DFT results

When a vanadium-for-Mg substitution in rock-salt magnesium oxide (defect conc. 1E20/cm3, q = +1, 2 unpaired e⁻, excl. free-carrier scattering) is calculated with PBEsol (partly with r2SCAN force constants) + T-matrix and Boltzmann transport (remark: the same calculation in r2SCAN missed its lab check on dopants that give free carriers; the defect's scattering is probably a little low; leaves out scattering by the defect's spin or reorientation; sensitive to a small gap between the defect's levels), the lattice thermal conductivity at 300 K (with only the defect's force-constant change) is 50.3 W/(m K). We ran HSE06 (partly with r2SCAN force constants) + T-matrix and Boltzmann transport on Zr on Ga's site in ZnInGaO4 (R3m) (ordered model, charge +1, no free-carrier scattering, 1e20 defects/cm³) (remark: the same calculation in r2SCAN missed its lab check on dopants that give free carriers; the defect's scattering is probably a little low; the real, disordered material conducts heat much less well) and found that its lattice thermal conductivity at 300 K (along c) is 17.2 W/(m K). When an interstitial Zn atom in monoclinic gallium oxide (defects of charge +2 at 1×10²⁰ cm⁻³, no scattering by free electrons or holes, mean over crystal directions) is calculated with PBEsol (partly with r2SCAN force constants) + T-matrix and Boltzmann transport (remark: the same calculation in r2SCAN missed its lab check on dopants that give free carriers; the defect's scattering is probably a little low), the lattice thermal conductivity at 300 K (free paths limited by boundaries to 20 nm) is 4.53 W/(m K), the lattice thermal conductivity at 300 K (free paths limited by boundaries to 100 nm) is 6.71 W/(m K) and the lattice thermal conductivity at 300 K (free paths limited by boundaries to 1000 nm) is 9.94 W/(m K). When a Nb-for-Si substitution in 4H-silicon carbide (P63mc, hexagonal) (4H polytype, quasi-cubic Si site, q = 0, spin moment 1 μB, isotropic average) is calculated with HSE06 (partly with r2SCAN force constants) + T-matrix and Boltzmann transport (remark: the same calculation in r2SCAN missed its lab check; leaves out scattering by the defect's spin or reorientation; rough, as its electronic state depends on the k-points; the force constants are rough), the lattice thermal conductivity at 300 K (1e17 defects/cm³) is 464 W/(m K), the lattice thermal conductivity at 300 K (1e18 defects/cm³) is 428 W/(m K), the lattice thermal conductivity at 300 K (1e19 defects/cm³) is 301 W/(m K) and the lattice thermal conductivity at 300 K (1e20 defects/cm³) is 129 W/(m K). When N on Te's site in ZnTe (F-43m) (charge -1, no free-carrier scattering) is calculated with PBEsol (partly with r2SCAN force constants) + T-matrix and Boltzmann transport (remark: the same calculation in r2SCAN missed its lab check on dopants that give free carriers; the defect's scattering is probably a little low), the lattice thermal conductivity at 300 K (1e17 defects/cm³) is 21.6 W/(m K), the lattice thermal conductivity at 300 K (1e18 defects/cm³) is 21.5 W/(m K), the lattice thermal conductivity at 300 K (1e19 defects/cm³) is 20.4 W/(m K), the lattice thermal conductivity at 300 K (1e20 defects/cm³) is 14.3 W/(m K) and the lattice thermal conductivity at 300 K (1e21 defects/cm³) is 5.29 W/(m K). When a Ru-for-In substitution in cubic indium oxide (indium site with S6 site symmetry, charge +2, 3 unpaired electrons, no scattering by free carriers) is calculated with HSE06 (partly with r2SCAN force constants) + T-matrix and Boltzmann transport (remark: the same calculation in r2SCAN missed its lab check on dopants that give free carriers; the defect's scattering is probably a little low; leaves out scattering by the defect's spin or reorientation; the change in the bonds probably reaches beyond the atoms calculated), the lattice thermal conductivity at 300 K (1e17 defects/cm³) is 12.8 W/(m K), the lattice thermal conductivity at 300 K (1e18 defects/cm³) is 12.7 W/(m K), the lattice thermal conductivity at 300 K (1e19 defects/cm³) is 12.6 W/(m K), the lattice thermal conductivity at 300 K (1e20 defects/cm³) is 11.8 W/(m K) and the lattice thermal conductivity at 300 K (1e21 defects/cm³) is 8.55 W/(m K). We ran PBEsol (partly with r2SCAN force constants) + T-matrix and Boltzmann transport on an interstitial Al atom in zinc-blende indium phosphide (defect charge +2, spin moment 1 μB, phonon-electron scattering not included) (remark: the same calculation in r2SCAN missed its lab check on dopants that give free carriers; the defect's scattering is probably a little low; leaves out scattering by the defect's spin or reorientation) and found that its lattice thermal conductivity at 300 K (1e17 defects/cm³) is 51.0 W/(m K), its lattice thermal conductivity at 300 K (1e18 defects/cm³) is 49.8 W/(m K), its lattice thermal conductivity at 300 K (1e19 defects/cm³) is 41.4 W/(m K), its lattice thermal conductivity at 300 K (1e20 defects/cm³) is 22.6 W/(m K) and its lattice thermal conductivity at 300 K (1e21 defects/cm³) is 11.4 W/(m K). When a Co-for-Ge substitution in zinc-blende GeSi (F-43m, cubic) (ordered structure, neutral charge state with 1 unpaired electron) is calculated with r2SCAN + T-matrix and Boltzmann transport (remark: this method missed its lab check; leaves out scattering by the defect's spin or reorientation; rough, as its electronic state depends on the k-points; the real, disordered material conducts heat much less well), the lattice thermal conductivity at 300 K (1e17 defects/cm³) is 125 W/(m K), the lattice thermal conductivity at 300 K (1e18 defects/cm³) is 110 W/(m K), the lattice thermal conductivity at 300 K (1e19 defects/cm³) is 75.9 W/(m K), the lattice thermal conductivity at 300 K (1e20 defects/cm³) is 32.6 W/(m K) and the lattice thermal conductivity at 300 K (1e21 defects/cm³) is 9.70 W/(m K). When S on Ge's site in diamond-cubic Ge (Fd-3m) (charge +2, no free-carrier scattering, 1e20 defects/cm³) is calculated with r2SCAN + T-matrix and Boltzmann transport (remark: this method missed its lab check on dopants that give free carriers), the lattice thermal conductivity at 300 K (free paths limited by boundaries to 20 nm) is 7.31 W/(m K), the lattice thermal conductivity at 300 K (free paths limited by boundaries to 100 nm) is 14.8 W/(m K) and the lattice thermal conductivity at 300 K (free paths limited by boundaries to 1000 nm) is 26.4 W/(m K). When a Fe-for-B substitution in c-boron nitride (defect conc. 1E20/cm3, q = -1, 4 unpaired e⁻, excl. free-carrier scattering) is calculated with r2SCAN + T-matrix and Boltzmann transport (remark: this method missed its lab check on dopants that give free carriers; the defect's scattering is probably a little low; leaves out scattering by the defect's spin or reorientation), the lattice thermal conductivity at 300 K (free paths limited by boundaries to 20 nm) is 55.1 W/(m K), the lattice thermal conductivity at 300 K (free paths limited by boundaries to 100 nm) is 130 W/(m K) and the lattice thermal conductivity at 300 K (free paths limited by boundaries to 1000 nm) is 217 W/(m K). We ran PBEsol (partly with r2SCAN force constants) + T-matrix and Boltzmann transport on a Ni-for-Al substitution in wurtzite aluminum nitride (charge state -2, 1 unpaired electron, free-carrier scattering neglected, defect concentration 1×10²⁰ cm⁻³, directionally averaged) (remark: the same calculation in r2SCAN missed its lab check on dopants that give free carriers; the defect's scattering is probably a little low; leaves out scattering by the defect's spin or reorientation; sensitive to a small gap between the defect's levels) and found that its lattice thermal conductivity at 300 K (free paths limited by boundaries to 20 nm) is 25.8 W/(m K), its lattice thermal conductivity at 300 K (free paths limited by boundaries to 100 nm) is 49.4 W/(m K) and its lattice thermal conductivity at 300 K (free paths limited by boundaries to 1000 nm) is 74.5 W/(m K). We ran HSE06 (partly with r2SCAN force constants) + T-matrix and Boltzmann transport on an interstitial P atom in beta-silicon nitride (P63/m, hexagonal) (charge state +2, 1 unpaired electron, free-carrier scattering neglected, defect concentration 1×10²⁰ cm⁻³, directionally averaged) (remark: the same calculation in r2SCAN missed its lab check on dopants that give free carriers; the defect's scattering is probably a little low; leaves out scattering by the defect's spin or reorientation; this method makes the pure crystal's conductivity far too high) and found that its lattice thermal conductivity at 300 K (free paths limited by boundaries to 20 nm) is 19.0 W/(m K), its lattice thermal conductivity at 300 K (free paths limited by boundaries to 100 nm) is 38.4 W/(m K) and its lattice thermal conductivity at 300 K (free paths limited by boundaries to 1000 nm) is 67.0 W/(m K). When an interstitial Cu atom in c-silicon (charge-neutral paramagnetic centers with 1 unpaired electron, N_def = 1×10^20 cm^-3) is calculated with PBEsol (partly with r2SCAN force constants) + T-matrix and Boltzmann transport (remark: the same calculation in r2SCAN missed its lab check; leaves out scattering by the defect's spin or reorientation; sensitive to a small gap between the defect's levels), the lattice thermal conductivity at 300 K (free paths limited by boundaries to 20 nm) is 12.4 W/(m K), the lattice thermal conductivity at 300 K (free paths limited by boundaries to 100 nm) is 23.8 W/(m K) and the lattice thermal conductivity at 300 K (free paths limited by boundaries to 1000 nm) is 36.1 W/(m K). We ran HSE06 (partly with r2SCAN force constants) + T-matrix and Boltzmann transport on a Cr-for-Hf substitution in monoclinic hafnium oxide (P21/c, monoclinic) (defect conc. 1E20/cm3, q = -1, 3 unpaired e⁻, directional avg., excl. free-carrier scattering) (remark: the same calculation in r2SCAN missed its lab check on dopants that give free carriers; the defect's scattering is probably a little low; leaves out scattering by the defect's spin or reorientation; the host's anharmonic force constants fit less well than usual) and found that its lattice thermal conductivity at 300 K (free paths limited by boundaries to 20 nm) is 4.95 W/(m K), its lattice thermal conductivity at 300 K (free paths limited by boundaries to 100 nm) is 7.61 W/(m K) and its lattice thermal conductivity at 300 K (free paths limited by boundaries to 1000 nm) is 10.6 W/(m K).